DFT results

Q: What does r²SCAN give for the AgCuCdSiSe4 (102) surface (I-4)?
A: The γ_surf is 0.40 J/m2.

Task: estimate the r²SCAN result for the SrBON (001) surface (P21/c).
Answer: γ_surf 0.89 J/m2

Task: estimate the r²SCAN+rVV10 result for the wurtz-stannite Li2CdSnS4 (120) surface.
Answer: γ_surf 0.42 J/m2

Q: What does r²SCAN give for the β-Tb (211) surface (remark: perhaps lowered by a distortion)?
A: The γ_surf is 0.88 J/m2.

Task: estimate the r²SCAN+rVV10 result for the Sr2GaSbO6 (121) surface (I4/m) (remark: may be polar).
Answer: γ_surf 1.60 J/m2

Q: What does r²SCAN+rVV10 give for the B2 ScCu (100) surface?
A: The γ_surf is 1.93 J/m2.

Q: What does r²SCAN+rVV10 give for the Ag2HgGeSe2S2 (100) surface (C2)?
A: The γ_surf is 0.38 J/m2.

Q: What does r²SCAN give for the Nb3Pd (113) surface (Cmmm)?
A: The γ_surf is 2.27 J/m2.

Task: estimate the r²SCAN+rVV10 result for the beta-SnS (111) surface (Cmcm).
Answer: γ_surf 0.33 J/m2

Task: estimate the r²SCAN result for the Ca3Mg5Si8O24 (103) surface (P1).
Answer: γ_surf 1.29 J/m2

Q: What does r²SCAN give for the LaNi4As2 (201) surface (P42/mnm)?
A: The γ_surf is 1.14 J/m2.

Q: What does GGA-PBEsol give for the CdAlBiTe (10-14) surface (R3m)?
A: The γ_surf is 0.45 J/m2.

Task: estimate the r²SCAN+rVV10 result for the (11-20) surface of MgZnTeS (P3m1).
Answer: γ_surf 0.49 J/m2

Task: estimate the r²SCAN result for the (010) surface of CsNdHgSe3 (Cmcm).
Answer: γ_surf 0.21 J/m2

Q: What does r²SCAN give for the Ca4TeSe3 (10-11) surface (R3m)?
A: The γ_surf is 0.57 J/m2.

Q: What does r²SCAN give for the ZnInAsSe (100) surface (Pmn21)?
A: The γ_surf is 0.49 J/m2.

Task: estimate the r²SCAN result for the Pt5HgP (113) surface (P4/mmm) (remark: perhaps lowered by a distortion).
Answer: γ_surf 1.37 J/m2

Task: estimate the r²SCAN result for the (010) surface of PrSn2 (Cmmm).
Answer: γ_surf 0.52 J/m2

Q: What does r²SCAN+rVV10 give for the BaLaO (102) surface (P4/nmm)?
A: The γ_surf is 0.52 J/m2.

Task: estimate the r²SCAN result for the La2ZnO4 (101) surface (Pnma).
Answer: γ_surf 0.70 J/m2

Q: What does r²SCAN+rVV10 give for the trigonal Ge2Sb2Te5 (0001) surface?
A: The γ_surf is 0.16 J/m2.

Task: estimate the r²SCAN result for the (103) surface of LaTiO2N (I212121).
Answer: γ_surf 1.36 J/m2

Q: What does r²SCAN give for the Sc3AlSi2 (010) surface (Cmcm)?
A: The γ_surf is 1.12 J/m2.

Task: estimate the r²SCAN result for the LaPt2Si2 (100) surface (P4/nmm).
Answer: γ_surf 1.27 J/m2

Q: What does r²SCAN give for the (001) surface of gamma-Nb4N3 (I4/mmm)?
A: The γ_surf is 1.83 J/m2.

Task: estimate the r²SCAN+rVV10 result for the Ba2YBiO6 (210) surface (Fm-3m).
Answer: γ_surf 1.43 J/m2

Task: estimate the r²SCAN result for the (116) surface of W3Mo4 (I4/mmm).
Answer: γ_surf 3.54 J/m2

Task: estimate the r²SCAN+rVV10 result for the PrNi2Bi2 (110) surface (P4/nmm) (no spin).
Answer: γ_surf 1.02 J/m2

Task: estimate the r²SCAN result for the Ta2Si (321) surface (I4/mcm).
Answer: γ_surf 2.91 J/m2

Task: estimate the r²SCAN result for the MgMnFe (011) surface (Amm2).
Answer: γ_surf 1.25 J/m2

Q: What does r²SCAN give for the Fe4AlGe (20-1) surface (C2/m)?
A: The γ_surf is 1.83 J/m2.

Task: estimate the r²SCAN result for the Mg3ZnO4 (010) surface (Pmn21).
Answer: γ_surf 1.32 J/m2